DFT results

triclinic CaSi2O5, n-type carriers; HSE06 + SOC; maximum PF/τ at room temperature 2.8 ×10¹⁰ W/(m K² s); maximum PF/τ at 600 K 7.7 ×10¹⁰ W/(m K² s); maximum PF/τ at 900 K 14 ×10¹⁰ W/(m K² s)
KBiW2O8 (potassium bismuth double tungstate) [No. 15], 600 K; r²SCAN; lattice contribution to the thermal conductivity 1.1 W/mK; lattice thermal conductivity without isotope scattering 1.1 W/mK; lattice thermal conductivity at a crystallite size of 100 nm 1.1 W/mK; thermal diffusivity due to phonons 0.40 mm²/s; constant-volume volumetric heat capacity ρc_v 2.77 MJ/(m³ K); anharmonic phonon linewidth as a percentage of phonon frequency (weighted by heat capacity) 7.3
double perovskite ReBa2LiO6; r²SCAN; average Li vibrational frequency ωav 272 1/cm; average Ba vibrational frequency ωav 102 1/cm; average Re vibrational frequency ωav 198 1/cm; average O vibrational frequency ωav 414 1/cm
NaSi3BO8 [P-1]; r²SCAN; square root of the per-axis mean-square displacement (MSD) of Na at 298 K 0.140 Å; square root of the per-axis mean-square displacement (MSD) of Si at 298 K 0.068 Å; square root of the per-axis mean-square displacement (MSD) of B at 298 K 0.075 Å; square root of the per-axis mean-square displacement (MSD) of O at 298 K 0.094 Å
TlSc3B [No. 221]; r²SCAN; electrical resistivity at 300 K 81.0 μΩ-cm
SnTiCa2Si2O10 [No. 2], n-type carriers; r2SCAN + SOC (remark: The electrons are so heavy that they may hop rather than move in bands, which the calculation assumes); thermopower at 600 K for a doping level of 1e+18 cm⁻³ -778 μV/K; thermopower at 600 K for a doping level of 1e+19 cm⁻³ -579 μV/K; thermopower at 600 K for a doping level of 1e+20 cm⁻³ -380 μV/K; thermopower at 600 K for a doping level of 1e+21 cm⁻³ -174 μV/K
Pb2O3 [P21/c]; r²SCAN; average on-site force constant of Pb 203 N/m; average on-site force constant of O 129 N/m
C4H8MnN2O6 [No. 15]; r2SCAN+U+rVV10; highest lattice vibrational frequency 3393 1/cm; highest LO phonon frequency at Γ 3393 1/cm; average phonon wavenumber 1014 1/cm; Debye temp. (from avg. phonon frequency) 1945 K; largest phonon band gap 1209 1/cm; vibrational energy at 0 K 188.6 meV/atom